HSE06 run on elemental silicon-I, germanium-vacancy complex (V_{Si}–Ge_{Si}) (remark: shallow levels aren't counted) finished: most positive stable net charge = 2 e
HSE06 run on α-quartz silicon(IV) oxide (space group P3₂21, #154), interstitial sodium paired with carbon at the silicon position (Naᵢ–C_{Si}) (remark: C_Si–Na_i can rearrange into a lower defect; shallow levels aren't counted) finished: most positive stable net charge = 2 e
HSE06 run on 4H-carborundum, antisite silicon on the carbon sublattice paired with nitrogen at the carbon position (Si_{C}–N_{C}) (remark: shallow levels aren't counted) finished: most positive stable net charge = 1 e, minimum stable charge = -1 e
HSE06 run on monoclinic HfO2 (space group P21/c), Ca on Hf's site next to Nb on Hf's site (remark: the host may rearrange around Ca_Hf–Nb_Hf(+1); shallow levels aren't counted) finished: most positive stable net charge = 1 e
HSE06 run on hafnium zirconate (HfZrO₄) (space group Pc, #7), fluorine at the oxygen position paired with aluminum at the hafnium position (F_{O}–Al_{Hf}), ordered alloy phase (remark: shallow levels aren't counted) finished: most positive stable net charge = 1 e, minimum stable charge = -2 e